DFT results

Pa-3 PtAs2(110) on F-43m CdS(110), fit 2 / r2SCAN+rVV10 with HSE06 band edges / CBO (PtAs2 − CdS): 0.110 eV
FeF2 (001) on Li3Sb (100) / r2SCAN+rVV10 with HSE06 band edges / CBO (FeF2 − Li3Sb): 0.498 eV
Fd-3m C(111) on R-3m CuGaO2(01-12) / r2SCAN+rVV10 with HSE06 band edges / CBO (C − CuGaO2): 3.08 eV
Pa-3 PtAs2(100) on Fm-3m GeTe(100) / r2SCAN+rVV10 with HSE06 band edges / CBO (PtAs2 − GeTe): -0.363 eV